Computed values

SOGGA predicts that the silver mercury indium sulfide AgHg2InS4 in I-42m has a calculated energy gap of 0.00 eV.

HSE06 hybrid DFT predicts that the cerium zirconium palladium antimonide CeZrPd2Sb2 in C2/m (+3% axial strain along [11-20] at fixed cross-section) has a calculated energy gap of 0.00 eV.